First-principles data

We ran r2SCAN on a hole trapped by its own lattice distortion in RbZn₄(BO₃)₃ (space group P2/c) and found that its trapping energy is 0.70 eV, its level above valence band is 1.81 eV, its distortion energy is 1.11 eV and its hopping barrier is 0.23 eV.

We ran HSE06 on the tin–indium complex (Sn_Ga–In_Ga) in zinc-blende GaAs (space group F4̄3m) and found that its binding energy (positive if they attract) (In_Ga(0) + Sn_Ga(+1) → In_Ga–Sn_Ga(+1)) is -0.01 eV.

When an iron atom occupying a lead lattice site in galena (PbS) (optimal growth conditions for forming the defect) is calculated with r2SCAN+rVV10 with HSE06 band edges, the formation energy with Fermi level at valence band top (charge +1) is 0.74 eV and the formation energy with Fermi level at valence band top (charge 0) is 1.15 eV.

We ran r2SCAN+rVV10 with HSE06 band edges on O on Sb's site in Al2SbAs (space group I-42d) (remark: further charges may be stable) and found that its zero phonon line (electron capture at charge 0) is 0.93 eV, its relaxation energy (electron capture at charge 0) is 0.71 eV, its mean phonon energy (electron capture at charge 0) is 18 meV, its lower bound on the Huang Rhys factor (electron capture at charge 0) is 39.5 and its classical barrier to nonradiative capture (electron capture at charge 0) is 0.02 eV.

When the (110) surface plane of ordered ScSe₀.₇₅S₀.₂₅ (space group Cmmm) (terminated by a half-occupied layer of Se over 2 Sc) is calculated with r2SCAN, the tensile surface stress averaged over directions is 1.5 N/m.

We ran r2SCAN with HSE06 band edges on Ir on Y's site in Y3IrO6 (space group R-3) (in the growth that favours it most) and found that its formation energy with Fermi level in mid gap is 1.88 eV.

We ran HSE06 on Feᵢ migration in ordered ferroelectric Hf₀.₅Zr₀.₅O₂ (neutral, unpaired electrons: 2) and found that its migration barrier (along [1 0 0]) is 1.73 eV.

We ran r2SCAN on the (010) surface plane of TbAsSe (space group Pnma) (terminated by TbAsSe over TbAsSe) and found that its work function is 4.78 eV.

When a sulfur vacancy in ordered ZnSe₀.₅S₀.₅ (space group R3m) is calculated with r2SCAN with HSE06 band edges (remark: further charges may be stable), the zero phonon line (hole capture at charge +1) is 1.70 eV, the relaxation energy (hole capture at charge +1) is 1.18 eV, the mean phonon energy (hole capture at charge +1) is 15 meV, the lower bound on the Huang Rhys factor (hole capture at charge +1) is 80.9 and the classical barrier to nonradiative capture (hole capture at charge +1) is 0.06 eV.

When magnesium in an interstitial position in beta-Ga₂O₃ is calculated with r2SCAN with HSE06 band edges (remark: further charges may be stable), the transition level above valence band (+2/+1) is 4.06 eV, the transition level below conduction band (+2/+1) is 0.12 eV and the transition level below conduction band (+1/0) is 0.03 eV.

We ran r2SCAN on a neutral tin vacancy in Y₃Sn₄ (space group Cmcm) (4a site (0, 0, 0), Sn-rich conditions) and found that its unrelaxed formation energy is 1.28 eV.

When a tellurium atom occupying an antimony lattice site in cubic K₃Sb (optimal growth conditions for forming the defect) is calculated with r2SCAN+rVV10 with HSE06 band edges, the formation energy with Fermi level at valence band top (charge +1) is -0.78 eV and the formation energy with Fermi level at valence band top (charge 0) is 0.67 eV.

When the (110) surface plane of SmBS₃ (space group Pna2₁) (terminated by B over 2 S) is calculated with r2SCAN, the outer atoms move out from slab middle (B) is -0.04 Å.

When the (101) surface plane of SrAgGa₆ (space group P4/mmm) (terminated by a half-occupied layer of Sr over Ga) is calculated with r2SCAN, the outer atoms move out from slab middle (Sr) is -0.21 Å.

We ran r2SCAN+rVV10 on the (01-15) surface of Ge2Se3 (space group R-3m) (ending in half a plane of Ge2Se over Se) and found that its surface energy is 0.41 J/m².

When the (100) surface of ScCrF6 (space group Fm-3m) (ending in F over ScCrF4) is calculated with r2SCAN+U, the moment within spheres of topmost atoms (Cr) is 2.32 μB.

We ran r2SCAN on a neutral carbon vacancy in Cr₂GaC (space group P6₃/mmc) (C-rich limit) and found that its unrelaxed formation energy is 1.72 eV and its change of net moment is 0.0 μB.

We ran HSE06 on the (001) surface plane of AgMg₂InSe₄ (space group Cm) (terminated by Se over Mg, from the bulk band edges) and found that its ionization energy is 6.70 eV.

We ran r2SCAN on the (010) surface of Bi4FeS7 (space group C2/m) (ending in Bi4FeS7 over Bi4FeS7, from the bulk band edges) and found that its ionization energy is 4.78 eV.

When the (100) surface of Ni(N2H5)2(SO4)2 (space group P-1) (ending in O (out of SO2) over H, SO (out of SO2) and O) is calculated with r2SCAN+U+rVV10, the surface energy is 0.67 J/m².

We ran r2SCAN on the (110) surface of Ni3Ga (space group Pm-3m) (ending in half a plane of Ni over NiGa) and found that its surface energy is 2.16 J/m².

When the (101) surface of Zn2SnSe4 (space group I-42m) (ending in Se over Zn, from the bulk band edges) is calculated with HSE06, the electron affinity is 4.40 eV.

We ran r2SCAN with HSE06 band edges on Mg on Ga's site in In7GaO12 (space group C2/c) (remark: further charges may be stable) and found that its zero phonon line (electron capture at charge 0) is 1.79 eV, its relaxation energy (electron capture at charge 0) is 0.96 eV, its mean phonon energy (electron capture at charge 0) is 47 meV, its lower bound on the Huang Rhys factor (electron capture at charge 0) is 20.3, its classical barrier to nonradiative capture (electron capture at charge 0) is 0.18 eV and its emission peak if radiative (electron capture at charge 0) is 0.83 eV.

When the (001) surface of Ba3LaB24 (space group P4/mmm) (ending in half a plane of Ba over B, 4 B, B, Ba, B, 4 B, B and La) is calculated with r2SCAN, the tensile surface stress averaged over directions is 0.9 N/m.

We ran r2SCAN on Cl on S's site next to a vacancy of S in zinc-blende ZnS (space group F-43m) (remark: the host may rearrange around Cl_S–v_S(-1)) and found that its binding energy (positive if they attract) (Cl_S(+1) + v_S(-2) → Cl_S–v_S(-1)) is 1.14 eV.

When the (001) surface of Ba4Ag3Ga (space group Pmm2) (ending in Ba over Ag) is calculated with r2SCAN, the work function is 2.18 eV.

When a tungsten atom occupying a tantalum lattice site in fergusonite HoTaO₄ (space group C2/c) is calculated with DD-RSH-CAM (remark: 4f levels left out), the transition level above valence band (+1/0) is 4.22 eV, the transition level below conduction band (+1/0) is 2.76 eV, the transition level above valence band (0/-1) is 5.05 eV, the transition level below conduction band (0/-1) is 1.93 eV, the transition level above valence band (-1/-3) is 6.44 eV and the transition level below conduction band (-1/-3) is 0.54 eV.

We ran r2SCAN with HSE06 band edges on a phosphorus atom occupying a sulfur lattice site in Cu₄Zr₇S₁₆ (space group R3m) (9b site (0.17, 0.83, 0.26)) and found that its transition level above valence band (+1/0) is 0.69 eV, its transition level below conduction band (+1/0) is 0.40 eV, its transition level above valence band (0/-1) is 0.77 eV and its transition level below conduction band (0/-1) is 0.32 eV.

When an oxygen vacancy in TiO₂(B) (space group C2/m) (4i, frac. coords. 0.13 0 0.5, growth conditions minimizing the defect's E_form) is calculated with r2SCAN with HSE06 band edges (remark: further charges may be stable), the formation energy with Fermi level in mid gap is -1.59 eV.

When a fluorine atom occupying a sulfur lattice site in Cu₂Ga₂TeS₃ (space group C2) (4c site (0.25, 0.28, 0.75), most favorable growth conditions for this defect) is calculated with r2SCAN with HSE06 band edges, the formation energy with Fermi level at valence band top (charge +1) is 0.50 eV, the formation energy with Fermi level at valence band top (charge 0) is 1.95 eV, the formation energy with Fermi level at valence band top (charge -1) is 2.94 eV, the formation energy with Fermi level at valence band top (charge -2) is 5.05 eV and the formation energy with Fermi level at valence band top (charge -3) is 7.21 eV.

When a molybdenum vacancy in WMoSe₂S₂ (space group P6̄m2) is calculated with r2SCAN+rVV10 with HSE06 band edges (remark: further charges may be stable), the unpaired electrons (charge 0) is 2.

We ran HSE06 on an arsenic vacancy in B3 AlAs and found that its transition level above valence band (+2/+1) is 0.26 eV, its transition level below conduction band (+2/+1) is 1.84 eV, its transition level above valence band (+1/0) is 1.45 eV, its transition level below conduction band (+1/0) is 0.64 eV, its transition level above valence band (0/-1) is 1.47 eV and its transition level below conduction band (0/-1) is 0.62 eV.